PBEsol run on rhombohedral CdHfN₂ (cadmium hafnium nitride) (R3̄m) finished: formation energy per atom = -0.82 eV/atom